Computed values

| Crystal | System | Theory | Mo 5s share of the orbital emptied by vertical ionization [%] | Mo 4d share of the orbital emptied by vertical ionization [%] | N 2p share of the orbital emptied by vertical ionization [%] | Share of the orbital emptied by vertical ionization that lies outside the free atoms' occupied shells [%] | Root-mean-square radius of the orbital emptied by vertical ionization [Å] |
|---|---|---|---|---|---|---|---|
| gaseous Mo(NtBu)Cl | name: (tert-butylimido)chloromolybdenum | ωB97M-V//ωB97X-D3(BJ) | 43 | 41 | 6 | 5 | 1.7 |